| crystal | space group | method | remark | mixing enthalpy with respect to P3m1 Al$_2$NAs and P3m1 In$_2$NAs [meV/atom] |
|---|---|---|---|---|
| ordered Al$_{1.5}$In$_{0.5}$NAs | No. 156 | MACE-MPA-0 (machine-learned potential) | doubtful: the cell and its end members may not have kept one structure | 29.09 |